At the HSE12 level, Nb$_{5}$CrMn$_{4}$ (space group P4/mmm, tetragonal) shows a N(E) within ~0.2 eV of E$_{F}$ of 0.265 states/eV per atom, a spin polarization near the Fermi level of -25.92 % and a largest local magnetic moment (spin contribution) of 2.053 Bohr magnetons.
According to PBEsol+U, HoTlS$_{2}$ (space group R$\bar{3}$m, rhombohedral) (remark: not the ground state) has a N(E) within ~0.2 eV of E$_{F}$ of 1.125 states/eV per atom, an average Fermi velocity of 1.223 10⁵ m/s, a spin polarization near the Fermi level of -86.71 % and a largest local magnetic moment (spin contribution) of 3.662 Bohr magnetons.
According to PBEsol, a (101)-oriented Ru$_{2}$ZnAl$_{3}$ surface (space group P4/mmm, tetragonal) (11.7 Å thick) has a N(E) within ~0.2 eV of E$_{F}$ of 0.357 states/eV per atom.
At the HSE06 level, Ir$_{2}$Rh (space group P4/mmm, tetragonal) shows a N(E) within ~0.2 eV of E$_{F}$ of 0.780 states/eV per atom.